Compound	Symmetry	System	measured	Method	Remark	Result
tetragonal TiCoSi	P4/nmm, No. 129	-	-	r2SCAN	-	lowest zone-centre optic mode frequency (negative when imaginary) 172.2 1/cm
rhombohedral Be₂Zn₃Se₃Te₂	R3m, No. 160	-	-	HSE06	-	ΔH_f -0.70 eV atom⁻¹
tetragonal nickel germanide	P4/nmm, No. 129	-	-	HISS	without LO-TO splitting	highest-frequency Γ mode without LO–TO splitting 288 1/cm
orthorhombic TaVAu₁₀	Imm2, No. 44	-	-	PET-OMat-S (machine-learned potential)	not the ground state	volume per atom 17.5 A^3/atom
rhombohedral NaSc₂BiO₆	R3, No. 146	-	-	HSE06	-	computed band gap 3.28 eV
trigonal GaAl₅P₅Sb	P3m1, No. 156	-	-	LDA	-	ΔH_f -0.49 eV atom⁻¹
tetragonal InAl₂P₂As	I-4m2, No. 119	-	-	GFN1-xTB (tight binding)	-	volume per atom 22.9 A^3/atom
monoclinic molybdenum diarsenide	C2/m, No. 12	with the lattice vectors of TaAs₂	-	r2SCAN	-	DOS near E_F (about ±0.2 eV) 0.419 states/eV per atom
rhombohedral BeZn₄SSe₄	R3m, No. 160	with the lattice vectors of BeCd₄SSe₄	-	DD-r2SCANH	-	computed direct band gap 2.273 eV
FrCs3Br4	Cmmm	-	-	r2SCAN+D3(BJ)+SOC	-	ΔH_f -2.16 eV atom⁻¹
tetragonal Mg₂AgGaS₄	I-42m, No. 121	-	-	r2SCAN	-	hole effective mass m_h* harmonically averaged over directions 1.989 m0
monoclinic Ta₅Au	P2/m, No. 10	-	-	HSE06	-	computed band gap 0.00 eV
InNi2Si2	I4/mmm	-	-	PBEsol+DMFT	-	computed band gap 0.00 eV
TlGa4AlP6	P3m1	-	-	HISS	-	lowest zone-centre optic mode frequency (negative when imaginary) 39.38 1/cm
Sr2Ca4TeSe5	C2	-	-	PBEsol	-	computed direct band gap 2.352 eV
tetragonal Cs₂AgCl₇	I4/mmm, No. 139	-	-	LDA	-	m_e* 0.21 m0
rhombohedral ordered AlP₀.₂Sb₀.₈	R3m, No. 160	-	-	LDA	-	volume per atom 27.0 A^3/atom
tetragonal Ca₄Cu₄SbAs₃	I4mm, No. 107	5 GPa	-	HSE06	-	volume per atom 19.3 A^3/atom
monoclinic K₂CoF₂Br₂	C2/m, No. 12	under biaxial strain of -1% in the (001) plane	-	r2SCAN	-	volume per atom 22.4 A^3/atom
tetragonal calcium thioaluminate	I422, No. 97	-	-	MACE-MPA-0+D3(BJ) (machine-learned potential)	-	elastic modulus C44 31.55 GPa; ν_H 0.254; v_L (polycrystal) 5.759 km s⁻¹; transverse wave speed c_T in a polycrystalline solid 3.308 km s⁻¹; Debye temperature (elastic) 396.1 K
rhombohedral Pb₂SnI₆	R-3m, No. 166	-	-	rVV10	-	compression modulus 17 GPa
orthorhombic LuScTe₂BrCl	Pmm2, No. 25	under biaxial strain of +3% in the (001) plane, other dimensions fixed	-	LDA (VWN)	-	computed band gap 0.70 eV
In4Sn3GeBi4	Cm	-	-	PBEsol	doubtful: the cells may differ in a second way, such as a distortion that only some of them made, so their differences needn't come from the stated change	highest Gamma-point phonon wavenumber of the calculated cell 108.6 1/cm; ΔH_mix relative to InSnBi (I4mm) and InGeBi (I4mm) 4.311 meV per atom
K3LuTa2O8	P-3m1	-	-	r2SCAN+D3(BJ)-ATM	without LO-TO splitting	highest-frequency Γ mode without LO–TO splitting 926 1/cm
rhombohedral Li₄NCl	R-3m, No. 166	under biaxial strain of +0.5% in the (0001) plane	-	PET-OMat-S (machine-learned potential)	-	strain energy 0.217 meV per atom; average in-plane stress (tensile positive) 0.538 GPa
hexagonal magnesium nitride	P6₃/mmc, No. 194	under biaxial strain of -0.75% in the (0001) plane	-	PBEsol	without LO-TO splitting	highest-frequency Γ mode without LO–TO splitting 656 1/cm
NiZrF6	Fm-3m	-1.5% biaxial strain in the (001) plane	-	r2SCAN	-	total magnetic moment per atom 0.25 Bohr magnetons per atom
monoclinic BaSrMgTeO₆	Cm, No. 8	-	-	PBEsol	without LO-TO splitting	highest-frequency Γ mode without LO–TO splitting 734 1/cm
tetragonal NbRh	P4/mmm, No. 123	+3.6% [100]/[001] shear strain	unstrained NbRh (L1_0, P4/mmm): band gap 0 eV (a metal, no gap)	HISS	-	computed band gap 0.00 eV
trigonal BaMgCu₂P₂	P-3m1, No. 164	-	-	r2SCAN	-	a-axis length 4.065 Å; unit-cell parameter c 7.851 Å; calculated density 5.182 g/cm^3; ⟨d_NN⟩ 2.573 Å
trigonal AuSnSb	P3m1, No. 156	6 GPa	-	r2SCAN	-	DOS near E_F (about ±0.2 eV) 0.394 states/eV per atom; mean carrier speed at the Fermi energy 12.04 10⁵ m/s
tetragonal CsRbK₂S₂	P4mm, No. 99	-	-	PET-MAD-S 1.6 (machine-learned potential)	without LO-TO splitting	highest-frequency Γ mode without LO–TO splitting 190 1/cm